Crystal, Theory, Formation energy from the elements [eV per atom], expt.
ilmenite-type cadmium titanate, r2SCAN, -2.57, "formation enthalpy = -1186.6 kJ/mol (hexagonal, 298 K)"